Computed values

Compound, Space group, Functional, Result
PdLi2TeO6, R3, DFT-r2SCAN, EFG Vzz (Te) 5.05 ×10²¹ V/m²; Te-site field-gradient asymmetry parameter 0.00
Rh7Bi4S4 (rhodium bismuth sulfide), C2/m, DFT-r2SCAN, EFG Vzz (S) 2.09 ×10²¹ V/m²; S-site field-gradient asymmetry parameter 0.67; S quadrupolar coupling magnitude 3.51 MHz; highest ν_NQR(S) 1.88 MHz
K2AcReN4, I-4, DFT-r2SCAN, EFG Vzz (Ac) 46.9 ×10²¹ V/m²; Ac-site field-gradient asymmetry parameter 0.00; EFG Vzz (Re) 11.0 ×10²¹ V/m²; Re-site field-gradient asymmetry parameter 0.00; Re quadrupolar coupling magnitude 517 MHz; highest ν_NQR(Re) 155 MHz
Zr2TiZnN (zirconium titanium zinc nitride), P4/mmm, DFT-r2SCAN, EFG Vzz (Zr) -12.6 ×10²¹ V/m²; Zr-site field-gradient asymmetry parameter 0.12; Zr quadrupolar coupling magnitude 53.7 MHz; highest ν_NQR(Zr) 16.1 MHz; EFG Vzz (Ti) -11.5 ×10²¹ V/m²; Ti-site field-gradient asymmetry parameter 0.00
La3Pt2B2N3, I4/mmm, DFT-r2SCAN, EFG Vzz (B) -1.73 ×10²¹ V/m²; B-site field-gradient asymmetry parameter 0.00; B quadrupolar coupling magnitude 1.70 MHz; highest ν_NQR(B) 0.848 MHz
C15H13BrO5S, P-1, r²SCAN+rVV10, EFG Vzz (S) 8.55 ×10²¹ V/m²; S-site field-gradient asymmetry parameter 0.13; S quadrupolar coupling magnitude 14.3 MHz; highest ν_NQR(S) 7.19 MHz; EFG Vzz (Br) 76.3 ×10²¹ V/m²; Br-site field-gradient asymmetry parameter 0.10
CuC2O4·3H2O, Pcca, r²SCAN+U+rVV10, EFG Vzz (Cu) -23.4 ×10²¹ V/m²; Cu-site field-gradient asymmetry parameter 0.00; Cu quadrupolar coupling magnitude 124 MHz; highest ν_NQR(Cu) 62.1 MHz; EFG Vzz (C) 3.82 ×10²¹ V/m²; C-site field-gradient asymmetry parameter 0.35
MgZr3O (magnesium zirconium oxide), Cmcm, DFT-r2SCAN, EFG Vzz (Mg) 2.05 ×10²¹ V/m²; Mg-site field-gradient asymmetry parameter 0.23; Mg quadrupolar coupling magnitude 9.86 MHz; highest ν_NQR(Mg) 2.93 MHz; EFG Vzz (O) 1.20 ×10²¹ V/m²; O-site field-gradient asymmetry parameter 0.48
CsLuMnS3 (cesium lutetium manganese sulfide), Cmcm, r²SCAN+rVV10, EFG Vzz (Cs) 8.08 ×10²¹ V/m²; Cs-site field-gradient asymmetry parameter 0.25; Cs quadrupolar coupling magnitude 0.670 MHz; highest ν_NQR(Cs) 0.143 MHz; EFG Vzz (Lu) 9.30 ×10²¹ V/m²; Lu-site field-gradient asymmetry parameter 0.54
SnMgGeCl6, P42nm, r²SCAN+rVV10, EFG Vzz (Ge) -2.20 ×10²¹ V/m²; Ge-site field-gradient asymmetry parameter 0.78; Ge quadrupolar coupling magnitude 10.4 MHz; highest ν_NQR(Ge) 1.65 MHz
Cs3Sc2CrTe6 (cesium scandium chromium telluride), C2/m, r²SCAN+rVV10, EFG Vzz (Sc) 0.40 ×10²¹ V/m²; Sc-site field-gradient asymmetry parameter 0.25; Sc quadrupolar coupling magnitude 2.15 MHz; highest ν_NQR(Sc) 0.458 MHz; EFG Vzz (Cr) 0.30 ×10²¹ V/m²; Cr-site field-gradient asymmetry parameter 0.80
GeVMoO6, Pc, r²SCAN+U, EFG Vzz (Ge) 2.90 ×10²¹ V/m²; Ge-site field-gradient asymmetry parameter 0.41; Ge quadrupolar coupling magnitude 13.7 MHz; highest ν_NQR(Ge) 2.26 MHz; EFG Vzz (V) 7.84 ×10²¹ V/m²; V-site field-gradient asymmetry parameter 0.22